Relaxed structures from a DFT study of randomly placed Ga atoms on Al sites in Al (Fm-3m); 25.0 per 100 lattice sites

They can include metastable forms, forms that only their symmetry keeps from distorting, and reference structures, such as a clean host or a free molecule. Many lattices were held, and may come from another functional. Learned potentials proposed many of the starting structures, and made any amorphous part.

A periodic cell (156 Al and 52 Ga atoms), relaxed in PBEsol with the lattice free:
208
Lattice="4.0241 -10.1982 10.0642 4.0573 -8.1269 -12.059 14.1393 6.1106 -0.0305" pbc="T T T"
Al 4.058 -8.124 -12.056
Al 12.135 -6.06 -10.063
Al 10.126 -4.055 -10.059
Al 18.195 -4.054 -10.071
Al 14.149 -4.039 -10.066
Al 16.19 -2.033 -10.066
Al 6.058 -8.13 -10.04
Ga 8.078 -6.11 -10.024
Ga 12.148 -8.136 -8.101
Al 10.13 -6.09 -8.073
Al 14.159 -6.073 -8.053
Al 18.176 -6.07 -8.055
Al 8.099 -4.048 -8.07
Al 12.133 -4.047 -8.051
Al 16.171 -4.047 -8.061
Al 16.181 -0.003 -8.055
Al 6.065 -10.168 -8.032
Al 10.102 -10.199 -8.049
Al 8.097 -8.156 -8.035
Al 4.05 -8.141 -8.036
Al 6.046 -6.097 -8.03
Al 14.15 -2.04 -8.043
Ga 12.155 -10.194 -6.068
Al 6.056 -8.156 -6.057
Al 10.119 -8.165 -6.064
Al 14.164 -8.139 -6.057
Ga 8.121 -6.076 -6.107
Ga 12.114 -6.106 -6.058
Al 16.153 -6.081 -6.061
Al 14.154 -4.058 -6.053
Al 18.173 -4.067 -6.062
Al 10.117 -4.04 -6.054
Al 12.119 -2.01 -6.058
Al 16.164 -2.026 -6.058
Al 14.142 0.009 -6.064
Al 16.163 2.037 -6.064
Al 6.085 -12.189 -6.042
Al 10.101 -12.244 -6.041
Al 8.1 -10.186 -6.049
Ga 18.181 -8.117 -6.041
Al 4.039 -6.11 -6.037
Al 6.048 -4.051 -6.036
Ga 8.094 -2.029 -6.033
Al 6.062 -10.183 -4.053
Ga 8.078 -8.136 -4.069
Ga 20.259 -8.127 -4.059
Ga 6.055 -6.088 -4.074
Al 18.175 -6.099 -4.071
Al 16.16 -4.062 -4.05
Al 14.146 -2.027 -4.066
Al 12.132 0.013 -4.052
Al 16.153 0.016 -4.064
Al 10.101 -14.241 -4.007
Al 8.096 -12.198 -4.016
Al 12.153 -12.231 -4.034
Al 16.16 -12.231 -4.043
Ga 10.132 -10.211 -4.042
Al 14.135 -10.185 -4.047
Al 18.183 -10.193 -4.035
Al 12.123 -8.151 -4.045
Al 16.166 -8.156 -4.04
Al 4.037 -8.14 -4.05
Al 10.095 -6.119 -4.049
Ga 14.171 -6.125 -4.032
Al 8.09 -4.073 -4.041
Ga 12.122 -4.059 -4.049
Ga 3.996 -4.03 -4.032
Al 6.054 -2.024 -4.029
Al 10.098 -2.013 -4.045
Al 8.072 0.016 -4.027
Al 14.155 2.05 -4.049
Ga 18.204 -8.135 -2.066
Ga 18.205 -4.126 -2.053
Ga 16.16 -2.015 -2.076
Al 10.099 -16.293 -2.002
Al 8.086 -14.266 -1.991
Ga 12.149 -14.279 -2.015
Al 16.149 -14.243 -2.015
Al 6.084 -12.222 -1.998
Ga 10.116 -12.239 -1.991
Al 14.131 -12.235 -2.018
Al 18.173 -12.227 -2.012
Al 12.15 -10.189 -2.026
Ga 16.126 -10.227 -2.036
Al 20.205 -10.19 -2.024
Ga 8.038 -10.149 -2.013
Al 10.078 -8.192 -2.023
Al 14.148 -8.174 -2.03
Ga 6.006 -8.102 -2.01
Al 4.023 -6.081 -2.014
Ga 8.128 -6.112 -2.006
Ga 12.066 -6.137 -2.036
Al 16.164 -6.123 -2.019
Al 2 -4.051 -2.005
Ga 6.07 -4.079 -2.027
Al 14.139 -4.079 -2.025
Al 10.097 -4.035 -2.032
Al 4.03 -2.006 -2.014
Al 8.082 -2.038 -2.032
Ga 12.134 -1.995 -2.046
Al 6.067 0.001 -2.028
Ga 10.076 0.027 -2.023
Al 14.152 0.021 -2.037
Ga 12.138 2.067 -2.035
Al 14.145 4.08 -2.018
Al 8.075 -16.299 0.017
Al 10.094 -14.271 0.018
Ga 8.055 -12.23 0.012
Al 12.135 -12.231 0.011
Al 16.14 -12.237 0.013
Al 6.029 -10.175 0.024
Ga 10.134 -10.187 0.018
Al 14.129 -10.187 0.005
Ga 18.192 -10.23 0.009
Al 12.125 -8.151 -0.019
Al 16.181 -8.191 -0.038
Al 20.19 -8.169 -0.019
Al 4.037 -8.124 0.021
Ga 14.152 -6.152 -0.029
Al 6.053 -6.082 0.013
Al 10.111 -6.118 0.012
Al 18.188 -6.14 -0.004
Al 8.097 -4.067 0.001
Ga 12.106 -4.054 -0.023
Ga 4.013 -4.043 0.013
Ga 16.165 -4.033 -0.037
Al 2.01 -2.017 0.016
Ga 6.06 -2.032 0.007
Al 10.077 -2.02 -0.006
Al 14.128 -2.029 -0.008
Al 4.039 0.006 0.001
Ga 8.065 0.028 0.017
Al 12.131 0.017 -0.031
Ga 16.139 -0.001 -0.005
Al 6.068 2.029 -0.013
Al 10.102 2.076 -0.02
Al 14.138 2.052 -0.008
Al 12.118 4.096 -0.015
Ga 8.071 -8.135 0.054
Al 8.065 -14.29 2.035
Ga 6.049 -12.23 2.043
Ga 10.081 -12.239 2.025
Al 14.136 -12.213 2.004
Al 8.066 -10.189 2.017
Al 12.14 -10.17 2.022
Al 16.145 -10.187 2.011
Al 10.117 -8.16 2.026
Al 14.146 -8.177 2.017
Al 18.177 -8.182 1.995
Al 6.036 -8.143 2.017
Ga 16.15 -6.152 1.987
Al 4.03 -6.095 2.018
Al 8.089 -6.085 2.015
Ga 12.124 -6.129 2.019
Al 2.006 -4.055 2.038
Al 6.059 -4.072 2.019
Al 10.096 -4.065 2.009
Ga 14.144 -4.059 2.028
Al 18.154 -4.078 1.987
Al 8.083 -2.058 2.019
Al 12.113 -2.055 1.994
Al 4.021 -2.025 2.031
Al 16.156 -2.025 2.008
Al 6.047 -0.005 2.017
Ga 10.157 0.021 1.981
Ga 14.091 0.011 2.027
Al 12.113 2.082 1.985
Al 8.055 -12.201 4.035
Al 6.047 -10.166 4.039
Al 10.09 -10.19 4.03
Al 14.139 -10.177 4.033
Al 12.115 -8.169 4.039
Al 16.15 -8.168 4.027
Ga 4.03 -8.142 4.026
Ga 8.079 -8.146 4.006
Al 6.059 -6.095 4.007
Al 10.095 -6.113 4.029
Al 14.141 -6.118 4.022
Ga 18.173 -6.118 4.028
Al 4.034 -4.086 4.012
Al 8.087 -4.091 4.013
Al 12.107 -4.088 4.024
Al 16.169 -4.09 4.01
Al 10.128 -2.057 3.998
Al 12.097 0.003 4.022
Al 16.153 0.017 4.003
Ga 14.143 -2.045 4.058
Al 8.069 -10.197 6.046
Al 10.083 -8.159 6.036
Al 14.125 -8.143 6.02
Al 4.035 -6.111 6.025
Al 8.089 -6.103 6.042
Al 12.121 -6.123 6.01
Al 16.134 -6.118 6.018
Al 10.111 -4.102 6.021
Al 14.142 -4.089 6.029
Al 12.094 -2.062 6.034
Al 16.164 -2.052 6.033
Al 6.04 -12.201 6.053
Ga 6.07 -8.131 6.071
Ga 18.159 -4.08 6.072
Al 8.085 -8.166 8.049
Al 12.102 -8.133 8.027
Al 10.11 -6.129 8.02
Al 14.117 -6.114 8.034
Al 6.061 -10.199 8.078
Al 4.04 -8.161 8.074
Al 16.126 -4.091 8.053

A periodic cell (156 Al and 52 Ga atoms), relaxed in PBEsol with the lattice free:
208
Lattice="4.1059 -8.063 -12.1066 -12.1316 4.1074 -8.0594 8.0739 12.1299 -4.1053" pbc="T T T"
Ga 0.054 8.178 -24.239
Ga -2.005 4.124 -22.293
Al 0.035 6.132 -22.239
Ga -6 -1.918 -20.179
Al -4.008 0.071 -20.199
Ga -2.024 2.079 -20.175
Al -4.021 4.134 -20.195
Ga 0.048 4.069 -20.228
Ga -1.992 6.145 -20.227
Al 2.033 6.123 -20.22
Al 6.098 6.124 -20.235
Al 0.034 8.168 -20.239
Al -6.045 0.105 -18.158
Al -1.962 0.055 -18.174
Al 2.113 0.065 -18.175
Al -4.026 2.079 -18.165
Al 0.059 2.068 -18.193
Al 4.116 2.057 -18.202
Al -1.966 4.131 -18.204
Ga 6.12 4.093 -18.181
Al -4.022 6.149 -18.189
Ga 4.05 6.139 -18.184
Ga 0.065 6.163 -18.172
Al -1.998 8.163 -18.203
Al 2.058 8.174 -18.2
Al 0.027 10.167 -18.218
Al -6.031 -3.974 -18.125
Al -8.035 -1.93 -18.135
Ga -3.999 -1.914 -18.137
Ga 2.096 4.065 -18.15
Ga 0.067 -4.035 -16.154
Al 2.111 -1.974 -16.155
Al 0.059 0.055 -16.171
Al 4.108 0.053 -16.184
Al 2.064 2.046 -16.172
Al 6.119 2.045 -16.181
Al -6.042 2.093 -16.154
Ga -1.981 2.067 -16.18
Ga -4.03 4.139 -16.197
Al 0.024 4.091 -16.191
Al 4.101 4.072 -16.155
Al 8.123 4.084 -16.165
Al -1.998 6.135 -16.188
Al 2.052 6.132 -16.153
Al 6.097 6.115 -16.152
Al -4.04 8.144 -16.188
Al 0.027 8.158 -16.178
Al 4.056 8.153 -16.17
Ga -2.032 10.185 -16.237
Al 2.056 10.161 -16.212
Ga -4.011 -3.966 -16.14
Al -1.958 -1.959 -16.135
Al -6.046 -1.932 -16.133
Al -8.047 0.083 -16.129
Al -4.009 0.068 -16.137
Al 6.116 0.03 -14.151
Al 8.116 2.043 -14.192
Al 0.026 2.06 -14.154
Al 4.11 2.052 -14.152
Al -1.996 4.095 -14.175
Ga 2.054 4.065 -14.175
Al 6.095 4.064 -14.185
Al 10.142 4.081 -14.193
Al -4.035 6.105 -14.175
Al 0.011 6.104 -14.184
Al 4.071 6.11 -14.173
Al 8.126 6.116 -14.195
Al -2.016 8.124 -14.199
Al 2.05 8.118 -14.164
Al -6.04 8.164 -14.159
Al 6.085 8.152 -14.191
Al 4.034 10.138 -14.172
Al -4.024 10.169 -14.167
Ga 0.034 10.172 -14.207
Al -2.013 12.185 -14.19
Al 0.04 -5.994 -14.089
Ga -1.98 -3.979 -14.068
Al 2.081 -4.008 -14.119
Al -4.002 -1.951 -14.122
Ga 0.07 -1.96 -14.136
Al 4.075 -1.965 -14.134
Al -6.045 0.047 -14.122
Al -1.973 0.04 -14.119
Ga 2.089 0.083 -14.124
Al -8.031 2.101 -14.141
Ga -4.052 2.063 -14.122
Al -6.052 4.111 -14.133
Al 4.081 4.053 -12.153
Ga 8.107 4.065 -12.171
Al -2.008 6.058 -12.154
Al 2.054 6.079 -12.163
Ga 6.086 6.114 -12.188
Al 10.136 6.077 -12.166
Ga -3.997 8.097 -12.171
Ga -0.012 8.09 -12.177
Al 4.044 8.13 -12.164
Al 8.108 8.119 -12.167
Al -1.976 10.164 -12.192
Al 2.016 10.157 -12.158
Ga 0.007 12.231 -12.15
Al -2.038 14.197 -12.15
Al 2.072 -6.004 -12.081
Al 0.052 -3.991 -12.092
Al 4.087 -4.001 -12.113
Al -1.997 -1.955 -12.083
Al 2.076 -1.975 -12.108
Al 6.12 -1.995 -12.124
Al -4.023 0.038 -12.103
Al 0.037 0.043 -12.101
Al 4.097 0.04 -12.111
Al -8.038 0.061 -12.108
Al 6.1 2.044 -12.143
Ga -10.064 2.06 -12.147
Al -6.055 2.075 -12.098
Ga -1.986 2.08 -12.125
Al 2.05 2.066 -12.109
Al -8.074 4.089 -12.111
Al -4.033 4.105 -12.128
Al 0.028 4.097 -12.144
Al -6.034 6.128 -12.117
Al -6.067 10.152 -12.141
Al -4.01 12.177 -12.146
Al 8.085 6.086 -10.155
Al 6.068 8.102 -10.154
Ga -3.993 10.137 -10.187
Al 4.035 10.132 -10.161
Ga 2.073 -3.991 -10.077
Al 0.039 -1.986 -10.086
Al 4.09 -1.976 -10.101
Ga -2.006 0.014 -10.052
Al 2.047 0.022 -10.112
Al 6.092 0.019 -10.133
Al -6.016 0.055 -10.087
Al 4.071 2.049 -10.121
Al -8.084 2.074 -10.101
Al -4.003 2.078 -10.121
Al 0.018 2.059 -10.105
Al 6.091 4.049 -10.13
Al -10.113 4.111 -10.107
Al -6.047 4.086 -10.12
Al -2.005 4.089 -10.107
Al 2.027 4.071 -10.132
Ga 4.063 6.049 -10.134
Ga -8.075 6.132 -10.137
Al -4.024 6.101 -10.114
Al 0.017 6.083 -10.121
Al -1.982 8.1 -10.139
Ga 2.016 8.101 -10.142
Al -6.052 8.162 -10.112
Ga -0.015 10.162 -10.122
Al -2.028 12.188 -10.12
Al 2.017 12.178 -10.137
Al -0.023 14.188 -10.105
Ga 6.1 10.121 -8.16
Ga 4.047 12.181 -8.165
Al 2.06 -1.977 -8.068
Al -4.034 0.025 -8.052
Al 0.025 0.018 -8.07
Al 4.084 0.011 -8.101
Ga 2.032 2.046 -8.105
Al 6.073 2.044 -8.119
Ga -6 2.083 -8.088
Al -2.009 2.064 -8.091
Al -4.017 4.101 -8.085
Al 0.005 4.075 -8.1
Al 4.056 4.06 -8.102
Ga -6.069 6.102 -8.093
Al -1.999 6.094 -8.105
Al 2.016 6.06 -8.089
Al 6.094 6.076 -8.121
Ga -4.007 8.135 -8.118
Al 0.008 8.111 -8.106
Ga 4.043 8.108 -8.119
Al 8.084 8.091 -8.147
Al -2.01 10.143 -8.092
Al 2.022 10.157 -8.116
Al -0.014 12.177 -8.105
Al -2 -2.016 -8.044
Ga -8.109 4.042 -8.047
Al 2.056 -4.038 -6.093
Al 0.033 -2.008 -6.076
Al -2.007 0.035 -6.09
Al 2.055 0.024 -6.071
Ga 4.088 2.037 -6.058
Al -4.026 2.064 -6.081
Al 0.014 2.056 -6.081
Al -1.995 4.061 -6.081
Al 2.022 4.065 -6.07
Ga -4.014 6.101 -6.053
Al -0.012 6.093 -6.093
Al 4.052 6.057 -6.105
Al 2.017 8.12 -6.117
Ga 6.07 8.069 -6.063
Al 4.054 10.134 -6.111
Ga 8.108 10.099 -6.111
Ga 6.015 12.19 -6.086
Al -6.069 4.082 -6.045
Ga 0.008 0.049 -4.058
Al 2.027 2.05 -4.061
Al -0.03 4.055 -4.062
Al 4.067 4.061 -4.076
Ga 2.007 6.102 -4.102
Al 4.005 8.099 -4.108
Al 6.056 10.128 -4.097
Al -2.003 2.052 -4.05
Ga 1.982 4.096 -2.065
Al 4.032 6.064 -2.056
Al -0.006 2.038 -2.015

A periodic cell (156 Al and 52 Ga atoms), relaxed in PBEsol with the lattice free:
208
Lattice="0.0374 8.3013 11.6478 -0.0801 -12.4708 7.7819 16.3936 0.0916 -0.0202" pbc="T T T"
Al 0.011 0.006 0.034
Al 4.078 0.032 0.018
Al 8.197 0.047 -0.004
Al 12.303 0.068 -0.012
Al 4.072 -2.048 1.93
Al 8.201 -2.045 1.929
Ga 12.305 -2.01 1.917
Al 16.364 -2.001 1.922
Ga 6.151 0.023 1.939
Al 10.235 0.074 1.937
Al 14.352 0.082 1.931
Al 2.036 0.004 1.972
Al 2.009 -6.188 3.869
Ga 6.081 -6.138 3.861
Al 10.226 -6.135 3.897
Ga 14.307 -6.144 3.889
Al 4.061 -4.138 3.863
Al 8.176 -4.082 3.879
Al 12.284 -4.088 3.887
Al 16.357 -4.087 3.851
Ga 2.032 -2.127 3.865
Al 6.117 -2.072 3.877
Ga 10.249 -2.027 3.88
Al 14.323 -2.024 3.865
Al 4.106 0.02 3.88
Ga 8.179 0.044 3.899
Al 12.306 0.074 3.875
Ga 16.376 0.112 3.872
Al 2.067 2.096 3.887
Al 6.142 2.142 3.88
Al 10.268 2.122 3.871
Al 14.34 2.155 3.873
Al 1.996 -8.3 5.828
Ga 6.055 -8.316 5.82
Al 10.187 -8.246 5.819
Al 14.305 -8.231 5.82
Al -0.025 -6.23 5.837
Al 4.051 -6.185 5.817
Al 12.257 -6.158 5.833
Ga 8.157 -6.149 5.821
Al 2.034 -4.17 5.829
Al 6.099 -4.109 5.823
Al 10.231 -4.078 5.831
Al 14.308 -4.094 5.836
Al 4.074 -2.091 5.805
Ga 16.347 -2.056 5.807
Al 8.172 -2.045 5.821
Al 12.294 -2.011 5.819
Ga 2.064 -0.004 5.815
Al 6.116 0.029 5.804
Al 10.25 0.062 5.823
Al 14.342 0.068 5.807
Al 4.11 2.126 5.812
Al 8.2 2.141 5.805
Al 12.305 2.129 5.804
Al 16.395 2.172 5.813
Al 10.259 4.195 5.795
Al 14.377 4.23 5.804
Ga 8.161 0.036 7.743
Al 6.138 2.126 7.741
Al 4.114 4.189 7.737
Al 8.213 4.181 7.732
Ga 12.306 4.197 7.734
Al 16.407 4.27 7.741
Al 1.96 -10.388 7.789
Al 6.074 -10.368 7.786
Ga 10.21 -10.329 7.763
Ga 14.268 -10.29 7.768
Al -0.03 -8.302 7.778
Ga 4.026 -8.264 7.765
Ga 8.109 -8.26 7.763
Al 12.244 -8.231 7.768
Al 1.999 -6.214 7.768
Al 6.098 -6.182 7.757
Ga 10.237 -6.166 7.769
Al 14.298 -6.183 7.756
Al -0.026 -4.187 7.773
Al 4.07 -4.147 7.768
Ga 8.162 -4.069 7.787
Al 12.266 -4.086 7.769
Al 2.03 -2.119 7.757
Al 6.102 -2.06 7.755
Al 10.248 -2.026 7.765
Al 14.312 -2.003 7.757
Ga 0.009 -0.026 7.774
Ga 4.116 0.002 7.757
Al 12.285 0.065 7.757
Ga 2.053 2.128 7.754
Al 10.257 2.124 7.752
Ga 14.353 2.149 7.757
Al -0.066 -10.379 9.724
Ga 4.01 -10.353 9.728
Al 8.12 -10.348 9.712
Al 12.25 -10.342 9.715
Al 1.983 -8.287 9.723
Al 6.09 -8.258 9.712
Ga 10.206 -8.258 9.737
Al 14.293 -8.217 9.72
Al -0.027 -6.241 9.711
Al 4.036 -6.226 9.72
Al 8.151 -6.191 9.709
Al 12.264 -6.169 9.73
Al 2.02 -4.163 9.71
Ga 6.089 -4.144 9.723
Al 10.209 -4.124 9.726
Ga 14.333 -4.126 9.687
Al 4.074 -2.088 9.714
Al 8.18 -2.025 9.71
Ga 12.28 -2.022 9.706
Al 16.369 -2.033 9.68
Ga 2.067 -0.016 9.716
Al 6.117 0.02 9.7
Al 10.228 0.051 9.705
Al 14.35 0.062 9.695
Al 0.002 2.095 9.706
Al 4.131 2.097 9.71
Al 12.295 2.128 9.702
Ga 8.2 2.157 9.7
Ga 2.096 4.177 9.71
Ga 6.113 4.219 9.683
Al 10.277 4.208 9.684
Al 14.371 4.22 9.689
Ga 8.253 6.234 9.693
Al 4.103 6.276 9.702
Ga 12.342 6.28 9.693
Ga 16.406 6.349 9.698
Al 8.132 -8.277 11.64
Al 8.14 -4.128 11.642
Al 12.279 -4.115 11.649
Al 2.026 -2.122 11.65
Al 14.319 -2.024 11.622
Al 12.307 0.074 11.65
Ga 16.372 0.06 11.621
Al 2.063 2.101 11.639
Al 14.338 2.151 11.632
Al 0.012 4.143 11.644
Al 8.204 4.201 11.642
Al 12.326 4.206 11.628
Al 6.174 6.264 11.645
Al 10.286 6.276 11.646
Al 14.382 6.314 11.635
Ga -0.048 -8.312 11.666
Al 4.029 -8.273 11.662
Al 12.257 -8.269 11.651
Al 2.005 -6.213 11.666
Al 6.092 -6.218 11.654
Al 10.199 -6.187 11.654
Al 14.311 -6.165 11.656
Al -0.034 -4.181 11.652
Al 4.052 -4.157 11.659
Al 6.114 -2.066 11.651
Ga 10.219 -2.027 11.66
Al 4.102 0.003 11.651
Ga 8.134 0.038 11.658
Al 6.149 2.113 11.656
Ga 10.273 2.149 11.653
Al 4.117 4.192 11.653
Al 2.07 6.254 11.664
Al 1.983 -8.286 13.592
Al 6.081 -8.274 13.589
Al 4.038 -6.216 13.598
Al 8.136 -6.225 13.587
Ga 12.268 -6.171 13.585
Al 16.343 -6.133 13.593
Al 2.009 -4.159 13.601
Al 6.107 -4.15 13.59
Ga 10.171 -4.138 13.592
Al 14.332 -4.088 13.59
Al 4.07 -2.099 13.58
Al 8.147 -2.063 13.595
Ga 12.316 -2.037 13.583
Al 16.352 -2.043 13.569
Ga 2.039 -0.005 13.557
Al 6.108 0.012 13.605
Ga 10.239 0.086 13.603
Al 14.354 0.064 13.581
Al 4.102 2.109 13.57
Al 8.189 2.161 13.603
Al 12.325 2.158 13.6
Al 16.383 2.17 13.562
Al 2.051 4.148 13.561
Al 6.155 4.223 13.565
Al 10.265 4.199 13.581
Al 14.366 4.221 13.558
Al 1.994 -6.222 15.54
Al 6.087 -6.208 15.521
Al 10.191 -6.203 15.516
Al 14.309 -6.157 15.532
Al 4.049 -4.145 15.533
Al 8.132 -4.131 15.54
Al 12.267 -4.11 15.538
Al 16.351 -4.062 15.526
Al 2.011 -2.118 15.542
Al 6.105 -2.09 15.533
Ga 10.233 -2.014 15.528
Al 14.317 -2.007 15.537
Ga 0.021 -0.034 15.534
Ga 4.049 -0.015 15.526
Ga 8.15 0.049 15.527
Al 12.297 0.083 15.538
Al 2.015 -4.161 17.495
Ga 6.088 -4.151 17.492
Ga 10.191 -4.125 17.468
Al 14.304 -4.067 17.479
Al -0.026 -2.112 17.503
Al 4.037 -2.102 17.493
Al 8.168 -2.055 17.476
Al 12.28 -2.015 17.462
